Calculated properties

According to SG4, monoclinic Ti2V2C3 (#12) has a near-Fermi-level density of states (DOS, window half-width ≈ 0.4 eV) of 0.439 states/eV per atom.
According to TPSS, orthorhombic ZnSnCSe (#24) has a near-Fermi-level density of states (DOS, window half-width ≈ 0.4 eV) of 0.057 states/eV per atom.
According to PBEsol+SOC, infinite-layer SrCuO2 has a near-Fermi-level density of states (DOS, window half-width ≈ 0.4 eV) of 0.230 states/eV per atom.
At the DFT (r2SCAN) level, Ge_Sn in orthorhombic ZrAgZnSn (#47) (1 in 8) shows a near-Fermi-level density of states (DOS, window half-width ≈ 0.4 eV) of 0.333 states/eV per atom.
At the DFT (r2SCAN) level, Rh_Ir (next to 12 Ir) in tetragonal Ir3Cu (#123) (8.33% Rh) shows a near-Fermi-level density of states (DOS, window half-width ≈ 0.4 eV) of 0.823 states/eV per atom.
According to HISS, orthorhombic CoRh7Al8 (#65) (middle pair) has a near-Fermi-level density of states (DOS, window half-width ≈ 0.4 eV) of 0.183 states/eV per atom.
At the r2SCAN+SOC level, O_N (next to 1 Hf, 1 Ti and 4 Zr) in tetragonal ordered Hf0.2Zr0.6Ti0.2N (#107) (20% O) shows a near-Fermi-level density of states (DOS, window half-width ≈ 0.4 eV) of 0.364 states/eV per atom.
According to optPBE-vdW, Sr2AgPd3Al4 (P-4m2) has a near-Fermi-level density of states (DOS, window half-width ≈ 0.4 eV) of 0.522 states/eV per atom.
According to hybrid DFT (HSE06), YPd4Ga8 (C2/m) has a near-Fermi-level density of states (DOS, window half-width ≈ 0.4 eV) of 0.256 states/eV per atom.
At the DFT (r2SCAN) level, rhombohedral ordered In0.75Al0.25P (#166) shows a near-Fermi-level density of states (DOS, window half-width ≈ 0.4 eV) of 0.411 states/eV per atom.
At the DFT (r2SCAN) level, neutral Vac_Al in triclinic Pt8PdAl2 (#2) (33-atom cell) shows a near-Fermi-level density of states (DOS, window half-width ≈ 0.4 eV) of 0.748 states/eV per atom.
At the DFT (PBEsol) level, neutral Vac_Ir (site 1 of 2) in tetragonal MgIr3 (#139) (32-atom cell) shows a near-Fermi-level density of states (DOS, window half-width ≈ 0.4 eV) of 0.774 states/eV per atom.
According to DFT (PBEsol), orthorhombic Sr2Bi3 (#52) has a near-Fermi-level density of states (DOS, window half-width ≈ 0.4 eV) of 0.326 states/eV per atom.
According to DFT (PBEsol), hexagonal YNiIn (#189) has a near-Fermi-level density of states (DOS, window half-width ≈ 0.4 eV) of 0.705 states/eV per atom.
At the hybrid DFT (HSE06) level, monoclinic In4Ga4N7As (#6) shows a near-Fermi-level density of states (DOS, window half-width ≈ 0.4 eV) of 0.045 states/eV per atom.
According to r2SCAN+D3(BJ), Sb_Se in monoclinic Ta3ReS6Se2 (#8) (1 in 4) has a near-Fermi-level density of states (DOS, window half-width ≈ 0.4 eV) of 0.294 states/eV per atom.
According to hybrid DFT (HSE06), neutral Vac_Sr in monoclinic SrAu3Ge (#12) (30-atom cell) (remark: doubtful: the average over energy may be far from the value at the Fermi level itself, and can even change the other way) has a near-Fermi-level density of states (DOS, window half-width ≈ 0.4 eV) of 0.273 states/eV per atom.
According to DFT (PBEsol), monoclinic Hf2Ta3Si4 (#14) has a near-Fermi-level density of states (DOS, window half-width ≈ 0.4 eV) of 0.350 states/eV per atom.
According to DFT (PBEsol), A15 Ti3Ir has a near-Fermi-level density of states (DOS, window half-width ≈ 0.4 eV) of 1.303 states/eV per atom.
According to r2SCAN+SOC, a neutral Zn-on-Y antisite (site 3 of 3) in Y5IrZn4 (P4/mmm) (40-atom cell) has a near-Fermi-level density of states (DOS, window half-width ≈ 0.4 eV) of 0.664 states/eV per atom.
According to optPBE-vdW, Pd_Ni (site 2 of 2) in tetragonal CoPt4Ni2Cu (#99) (25% Pd) has a near-Fermi-level density of states (DOS, window half-width ≈ 0.4 eV) of 1.232 states/eV per atom, a spin polarization near the Fermi level of -31.18 %, a total magnetization of the cell of 8.08 μ_B and a maximum spin magnetic moment on a single atom of 1.862 μ_B.
According to hybrid DFT (HSE06), rhombohedral Ta2W5 (#166) has a near-Fermi-level density of states (DOS, window half-width ≈ 0.4 eV) of 0.334 states/eV per atom.
At the v2-sregTM level, Al3Ga5P2Sb6 (Pm) shows a near-Fermi-level density of states (DOS, window half-width ≈ 0.4 eV) of 0.045 states/eV per atom.
According to hybrid DFT (HSE06), neutral Ta_Hf (site 2 of 3) in triclinic Hf5Ta2C7 (#2) (28-atom cell) has a near-Fermi-level density of states (DOS, window half-width ≈ 0.4 eV) of 0.177 states/eV per atom.
At the DFT (r2SCAN) level, neutral Vac_Al (site 2 of 4) in trigonal YZr3Al8 (#156) (36-atom cell) shows a near-Fermi-level density of states (DOS, window half-width ≈ 0.4 eV) of 0.534 states/eV per atom.
According to r2SCAN+D3(BJ), Sb_W in hexagonal ordered TaW0.5Mo0.5S4 (#187) (1 in 4) (remark: doubtful: the cells may differ in a second way, such as a distortion that only some of them made, so their differences needn't come from the stated change) has a near-Fermi-level density of states (DOS, window half-width ≈ 0.4 eV) of 0.367 states/eV per atom.
At the DFT (r2SCAN) level, Ni substituting for Ga in Ta2GaC MAX phase (P63/mmc) (1 in 8) shows a near-Fermi-level density of states (DOS, window half-width ≈ 0.4 eV) of 0.369 states/eV per atom.
According to HISS, neutral Vac_Ir (site 1 of 3) in monoclinic YIr3 (#12) (36-atom cell) has a near-Fermi-level density of states (DOS, window half-width ≈ 0.4 eV) of 0.525 states/eV per atom.
According to DFT (PBEsol), W substituting for Fe (site 4 of 5) in Fe7Pt3Ni2 (P2/m) (1 in 14) has a near-Fermi-level density of states (DOS, window half-width ≈ 0.4 eV) of 0.951 states/eV per atom, a spin polarization near the Fermi level of -32.80 %, a total magnetization of the cell of 37.03 μ_B and a maximum spin magnetic moment on a single atom of 2.759 μ_B.
At the DFT (PBEsol) level, Re_Mo in triclinic V3W3Mo (#2) (1 in 4) shows a near-Fermi-level density of states (DOS, window half-width ≈ 0.4 eV) of 0.679 states/eV per atom.
According to MS2, Sn12Ge29As (Cm) has a near-Fermi-level density of states (DOS, window half-width ≈ 0.4 eV) of 0.130 states/eV per atom.
According to hybrid DFT (HSE06), rhombohedral Hf6TiC7 (#166) has a near-Fermi-level density of states (DOS, window half-width ≈ 0.4 eV) of 0.101 states/eV per atom.